Computed values

When the reaction O-H* + Mo(PhEt)2 → O-Mo(PhEt)(PhEt·H)* (Mo(PhEt)2 = bis(ethylbenzene)molybdenum) at a full inhibitor layer of ethanol (bound by EtOH + OH* → C2H5O* + H2O; 5.4 per nm²) on amorphous Al2O3 with 7.2 OH per nm² (1.11 nm² cell) is calculated with r2SCAN+rVV10 (remark: not checked against measurements; a spectator ligand has slipped on or left its metal; crowded by its periodic images; from a constrained structure, not a true saddle; one patch of a glass that a learned potential made; the slab has a lower form), the energy barrier with respect to the adsorbed state is 3.36 eV.

We ran DFT-PBEsol on HfO2:Sr (Pca2₁, 3.12% cation-site substitution, 1.56% of O sites vacant for charge balance) (single-domain (111) epitaxial film at +1% in-plane biaxial strain, single Hf31SrO63 SQS, 1 ∥ long axis, 3 ∥ polarization defined relative to the fluorite phase) (remark: not checked against measurements) and found that its piezoelectric modulus e33 is -1.24 C m⁻², its piezoelectric modulus e31 is -1.72 C m⁻², its piezoelectric modulus e32 is -1.50 C m⁻², its piezoelectric modulus e15 is -0.31 C m⁻² and its piezoelectric modulus e24 is 0.58 C m⁻².

When Hf0.5Zr0.5O2:Gd (Pca2₁, 6.25% cation-site substitution, 1.56% of O sites vacant for charge balance) ((001) epitaxial film, -3% biaxial strain, alloy modeled by one Hf15Zr15Gd2O63 SQS) is calculated with r2SCAN+rVV10 (remark: not checked against measurements), the a-axis lattice constant is 5.111 angstrom, the b-axis lattice parameter is 4.906 angstrom and the c-axis length is 5.203 angstrom.

We ran hybrid DFT (HSE06) on Heusler LiPd2Ge (space group Fm-3m) (r2SCAN structure) (remark: the lattice has imaginary phonons at 295 K in one or more functionals) and found that its average Fermi velocity is 10.0 ×10⁵ m/s.